* holmium oxysulfate (Ho2O2(SO4)) in No. 15: DFT (r2SCAN) max. polar LO freq. 1244 1/cm
* Gd2Ge2O7 in Fd-3m: r2SCAN and HSE06 max. polar LO freq. 688 1/cm
* AlPSe3S in No. 1: r2SCAN and r2SCAN+rVV10 max. polar LO freq. 529 1/cm
* TaLi8O6 in No. 2: r2SCAN and HSE06 max. polar LO freq. 793 1/cm
* iron metagermanate clinopyroxene: r2SCAN+U and HSE06 max. polar LO freq. 863 1/cm
* CaBi2O4 in C2/m: r2SCAN and r2SCAN+rVV10 max. polar LO freq. 575 1/cm
* AuBiS2 in No. 166: r2SCAN and r2SCAN+rVV10 max. polar LO freq. 383 1/cm
* NaTiSi2O6 in P-1: r2SCAN+U and HSE06 max. polar LO freq. 1164 1/cm
* delta-zinc dicyanoaurate(I): DFT (r2SCAN) max. polar LO freq. 2254 1/cm
* GaF2 in No. 15: DFT (r2SCAN) max. polar LO freq. 581 1/cm
* beta-Li2TiO3 in C2/c: DFT (r2SCAN) max. polar LO freq. 773 1/cm
* MgLa2O4 in No. 139: DFT (r2SCAN) max. polar LO freq. 743 1/cm
* Al2TeSe4 in I4/m: r2SCAN and r2SCAN+rVV10 max. polar LO freq. 402 1/cm
* Cu2SrBaO4 in No. 38: r2SCAN and HSE06 max. polar LO freq. 669 1/cm
* scandium oxysulphide (Sc2O2S) in No. 164: DFT (r2SCAN) max. polar LO freq. 627 1/cm
* In2ScYO6 in No. 146: DFT (r2SCAN) max. polar LO freq. 641 1/cm